At the SevenNet-l3i5 (machine-learned potential) level, GeLuNbO8Si (I-4m2) (remark: without LO-TO splitting) shows a highest optical phonon frequency at Γ of 987 cm^-1. At the DFT-PBE level, O4TiW (Pc) shows a DOS near EF (about ±0.4 eV) of 0.508 states/eV per atom. At the GFN1-xTB (tight binding) level, GeSi2Sn (R3m) (-0.5% uniaxial strain along [0001]) shows a strain energy per atom of 0.225 meV/atom and a uniaxial stress (tension positive) of -0.594 GPa. According to LAK, NbO6Pb2Sc (Amm2) has a harmonic average of the effective mass of holes over crystal directions of 0.695 mₑ. At the DFT-PBE level, NaTmO2 (I41/amd) (+3% biaxial strain in the (001) plane) shows a max. atomic spin moment ms of 1.813 Bohr magnetons, a strain energy per atom of 15.72 meV/atom and a mean in-plane stress (negative in compression) of 6.030 GPa. At the DFT-r2SCAN level, TiAl3O6 (R3) (on the lattice of YAl3O6) shows a DOS near EF (about ±0.2 eV) of 0.441 states/eV per atom, a spin polarization near the Fermi level of 100 % and a max. atomic spin moment ms of 0.914 Bohr magnetons. At the MACE-MPA-0 (machine-learned potential) level, SrSc2HfO6 (Pmc21) shows a formation energy of -3.49 eV per atom. According to PET-OMat-S (machine-learned potential), BaSrSi4 (P-3m1) (remark: without LO-TO splitting) has a highest optical phonon frequency at Γ of 402 cm^-1.